Simulation summary

Calculations on a C atom (in C12H29N3Ta; bonded to 3 H and C; one of 7 alike) of the adsorbed product of the step O-H* + Ta(NtBu)(NEt2)3 → O-Ta(NtBu)(NEt2)2* + HNEt2 on hydroxyl-terminated α-Al₂O₃(0001) at a bridging OH coverage of 15.3 nm⁻² (adsorption density 0.73 nm⁻²) with r²SCAN ΔSCF on r²SCAN+rVV10 geometries (remark: its lab check passed, but had no case like this; the product may have lower forms) yield a C 1s BE (vs. E_vac of the adsorbate-free surface, one-point calibration to experiment) of 288.72 eV. Calculations on a C atom (in C3H6O2; bonded to 2 O and C, and to C of the surface) of reacted EtCOOH (turned into C4H9O2 (with CH3 from the slab, on Si)) on amorphous SiO₂ slab with 2.1 –OSiMe3/nm² and 2.1 OH/nm² on its surface (adsorption density 0.69 nm⁻²) with r²SCAN ΔSCF on r²SCAN+rVV10 geometries (remark: its lab check passed, but had no case like this; one small patch, and a learned potential made the glass; the surface is metastable, as it has a lower form; other products may be lower) yield a C 1s BE (vs. E_vac of the adsorbate-free surface, one-point calibration to experiment) of 292.62 eV. Calculations on a C atom (bonded to 3 H and O) of intact adsorbed MeOH on clean amorphous HfO₂ (adsorption density 0.84 nm⁻²) with HSE06 ΔSCF on r²SCAN+rVV10 geometries (remark: its lab check passed, but had no case like this; one small patch, and a learned potential made the glass; at best metastable, as a reacted form is lower) yield a C 1s BE (vs. E_vac of the adsorbate-free surface, one-point calibration to experiment) of 292.22 eV. With PBEsol ΔSCF on r²SCAN+rVV10 geometries, we obtain for a C atom (in CH3AlCl; bonded to 3 H and Al) of reacted AlMe2Cl (split into CH3AlCl2 (with Cl from the slab, on Cl) and CH3 (on Si)) on Si0.5Ge0.5(100)-(2×1), with one Cl on each dimer atom (coverage 0.82 per nm²) (remark: its lab check passed, but had no case like this; one random arrangement of the alloy; other products may be lower) a C 1s BE (vs. E_vac of the adsorbate-free surface, one-point calibration to experiment) of 288.71 eV.